First-principles data

- ferroelectric LiNbO3 in R3c, Ca on Li's site, with the pure elements as reservoirs: r2SCAN with HSE06 band edges (remark: not checked against measurements) defect formation energy with EF halfway between the VBM and CBM -2.54 eV, favored charge state for the Fermi level at the gap center 1 e
- amorphous In-Ga oxide (In:Ga = 1:5), O atom (bonded to 3 Ga at 1.82 to 2.02 Å), defect-free, quenched sample 8: LAK on r2SCAN geometries (remark: such values missed their lab check; a learned potential made the glass) ¹⁷O quadrupolar coupling constant C_Q 3.00 MHz
- the aqueous equilibrium [Ge(C2O4)(OH)3(H2O)]⁻ + C2H2O4 ⇌ [Ge(C2O4)2(OH)(H2O)]⁻ + 2 H2O, ligand, in any protonation state: oxalate: ωB97M-V/SMD//B3LYP-D4 with 12 explicit outer waters plus a DLPNO-CCSD(T) correction found without them (remark: not checked against measurements, and ωB97M-V/SMD's mean absolute error on binding constants is 2.5 log units) common logarithm of the reaction equilibrium constant at 25 °C 5.7
- InP, Cd–S defect pair (Cd_In–S_P), charge 0, atom: Cd with 3 P at 2.52 Å and 1 S at 2.70 Å, part of the defect: r2SCAN ΔSCF (remark: such values missed their lab check, which had only other elements; one k-point can split like atoms by about 0.3 eV) Cd 3d BE shift referenced to the cadmium-on-indium defect with charge -1 0.53 eV, initial-state component of the Cd 3d XPS chemical shift, referenced to cadmium substituting for indium in the -1 charge state 0.43 eV, core-hole screening contribution to the Cd 3d binding-energy shift with respect to substitutional Cd_In with charge -1 0.10 eV